Compound, Space group, System, Theory, E_vac − E_CBM [eV]
lithium sodium carbonate, "P1, no. 1", "(001) surface plane, outermost layer Li, subsurface 2 Li, from the bulk band edges", HSE06, 0.2